Computed values

PBE0-D3(BJ)//ωB97X-D3(BJ) run on gas-phase dissociative electron attachment e⁻ + RuCpMe(CO)2 → RuCpMe(CO)⁻ + CO (remark: not checked against measurements) finished: minimum energy thermochemically required for the reaction at 0 K = 0.93 eV
B2GP-PLYP-D3(BJ)//ωB97X-D3(BJ) run on the gas-phase dissociative electron attachment e⁻ + Hmmp → mmp + H⁻, parent molecule: 1-methoxy-2-methyl-2-propanol, mmp: 1-methoxy-2-methyl-2-propoxyl radical (remark: not checked against measurements) finished: minimum energy thermochemically required for the reaction at 0 K = 3.98 eV
r2SCAN-D4//ωB97X-D3(BJ) run on dissociative attachment process e + WF₅(SH) → F + WF₄(SH)⁻ in the gas phase (remark: not checked against measurements; a ground state's spin is unsure) finished: minimum energy thermochemically required for the reaction at 0 K = 2.84 eV
CCSD(T)//ωB97X-D3(BJ) run on electron-induced dipolar dissociation of gaseous SiF(OH)₂ into F⁻ and Si(OH)₂⁺ (remark: not checked against measurements) finished: minimum energy thermochemically required for the reaction at 0 K = 10.34 eV
r2SCAN-D4//ωB97X-D3(BJ) run on reaction SiH₃(OAc)(g) + e⁻ → SiH₃⁺(g) + OAc(g) + 2e⁻ (remark: not checked against measurements) finished: minimum energy thermochemically required for the reaction at 0 K = 12.70 eV
ωB97M-V//ωB97X-D3(BJ) run on the gas-phase dissociative ionization e⁻ + SbEt2 → SbEt⁺ + C2H5 + 2 e⁻ (remark: not checked against measurements) finished: minimum energy thermochemically required for the reaction at 0 K = 9.88 eV
B2GP-PLYP-D3(BJ)//ωB97X-D3(BJ) run on gas-phase dissociative ionization e⁻ + 4-CF3C6H4NH2 → C6H6N (SMILES Nc1cc[c]cc1) + CF3⁺ + 2 e⁻, parent molecule: 4-(trifluoromethyl)aniline (remark: this method's mean absolute error is over its lab check's limit) finished: minimum energy thermochemically required for the reaction at 0 K = 13.89 eV
B2GP-PLYP-D3(BJ)//ωB97X-D3(BJ) run on gas-phase ion-pair formation e⁻ + HfMe4 → HfMe3⁺ + CH3⁻ + e⁻ (remark: not checked against measurements) finished: minimum energy thermochemically required for the reaction at 0 K = 9.73 eV
CCSD(T)//ωB97X-D3(BJ) run on electron-induced heterolysis Si₂H₅(NiPr₂) → SiH₂(NiPr₂)⁺ + SiH₃⁻ in the gas phase, parent molecule: (diisopropylamino)disilane (remark: not checked against measurements) finished: minimum energy thermochemically required for the reaction at 0 K = 7.72 eV
r2SCAN-D4//ωB97X-D3(BJ) run on gas-phase negative ion formation via e⁻ + ScHCl₂ → ScHCl + Cl⁻ (remark: not checked against measurements) finished: minimum energy thermochemically required for the reaction at 0 K = 1.70 eV
PBE0-D3(BJ)//ωB97X-D3(BJ) run on the gas-phase ion-pair formation e⁻ + Ta(NtBu)F → TaF⁻ + NtBu⁺ (rearranged) + e⁻ (remark: not checked against measurements) finished: minimum energy thermochemically required for the reaction at 0 K = 11.15 eV
ωB97M-V//ωB97X-D3(BJ) run on gas-phase dissociative electron attachment e⁻ + GeCl2(SMe2) → GeCl(SMe2) + Cl⁻ (remark: not checked against measurements) finished: minimum energy thermochemically required for the reaction at 0 K = 0.47 eV
PBE0-D3(BJ)//ωB97X-D3(BJ) run on gas-phase dissociative ionization e⁻ + BCl2(NEtMe) → BCl2⁺ + NEtMe + 2 e⁻ (remark: not checked against measurements) finished: minimum energy thermochemically required for the reaction at 0 K = 12.60 eV
ωB97M-V//ωB97X-D3(BJ) run on gas-phase dissociative ionization e⁻ + SiMe2(OSiMe3)2 → CH3Si(O)(CH3)OSi(CH3)3 + SiMe3⁺ + 2 e⁻, parent molecule: octamethyltrisiloxane (remark: not checked against measurements) finished: minimum energy thermochemically required for the reaction at 0 K = 12.02 eV
PBE0-D3(BJ)//ωB97X-D3(BJ) run on gas-phase dissociative ionization e⁻ + Hmmp → (CH3)2COH⁺ + CH2OMe + 2 e⁻, parent molecule: 1-methoxy-2-methyl-2-propanol finished: minimum energy thermochemically required for the reaction at 0 K = 9.48 eV
r2SCAN-D4//ωB97X-D3(BJ) run on gas-phase dissociative electron attachment e⁻ + MoO2Cl(OiPr) → MoOCl(OiPr) + O⁻ (remark: not checked against measurements) finished: minimum energy thermochemically required for the reaction at 0 K = 5.17 eV
B2GP-PLYP-D3(BJ)//ωB97X-D3(BJ) run on electron-attachment-induced CO loss from gas-phase Ir(CO)₂(NO) giving Ir(CO)(NO)⁻ (remark: not checked against measurements) finished: minimum energy thermochemically required for the reaction at 0 K = 0.61 eV
PBE0-D3(BJ)//ωB97X-D3(BJ) run on gas-phase electron-impact dissociative ionization GaHFCl + e⁻ → Cl⁺ + GaHF + 2e⁻ (remark: not checked against measurements) finished: minimum energy thermochemically required for the reaction at 0 K = 17.25 eV
CCSD(T)//ωB97X-D3(BJ) run on dissociative attachment process e + AsHBr₂ → Br + AsHBr⁻ in the gas phase (remark: not checked against measurements) finished: minimum energy thermochemically required for the reaction at 0 K = 0.88 eV
B2GP-PLYP-D3(BJ)//ωB97X-D3(BJ) run on gas-phase DI channel e⁻ + RuF₂Cl → 2e⁻ + RuF₂⁺ + Cl (remark: not checked against measurements) finished: minimum energy thermochemically required for the reaction at 0 K = 12.78 eV
r2SCAN-D4//ωB97X-D3(BJ) run on gas-phase dissociative ionization e⁻ + SiCl3(acac) → SiCl3 + acac⁺ (rearranged) + 2 e⁻, acac: acetylacetonato (remark: not checked against measurements) finished: minimum energy thermochemically required for the reaction at 0 K = 12.35 eV
ωB97M-V//ωB97X-D3(BJ) run on the gas-phase dissociative electron attachment e⁻ + SnFI → SnF + I⁻ (remark: not checked against measurements) finished: minimum energy thermochemically required for the reaction at 0 K = -0.24 eV
B2GP-PLYP-D3(BJ)//ωB97X-D3(BJ) run on the gas-phase dissociative ionization e⁻ + RuBr2(CO)4 → RuBr(CO)4⁺ + Br + 2 e⁻ (remark: not checked against measurements) finished: minimum energy thermochemically required for the reaction at 0 K = 10.28 eV
r2SCAN-D4//ωB97X-D3(BJ) run on gas-phase dissociative electron attachment e⁻ + Si(OH)3(OMe) → Si(OH)3 + OCH3⁻ (remark: not checked against measurements) finished: minimum energy thermochemically required for the reaction at 0 K = 3.55 eV